Calculated properties

- α-cristobalite SiO₂(101) slab bearing 4.9 single silanols (≡Si-OH) per square nanometer of surface, band of the Si-O stretch of OH bonded to Si (mixed with the bend of OH bonded to Si; motion of the slab's own bonds; the lower in wavenumber of 2 such; one mode per cell) at the reacting site after the step Hf-O-H* + ZrCl4 → Hf-O-ZrCl3* + HCl (earlier: HfCl4 binds at O-H and loses Cl as HCl, then H2O replaces the grafted group's Cl with OH, releasing HCl (three times)), 1.6 nm² cell: r2SCAN+rVV10 (remark: the product may have lower forms) mean length of the stretching bonds 1.628 Å, Cartesian force constant between the bond's two atoms (along the bond) 26.3 eV/Å², share of the named motion in the band 47 %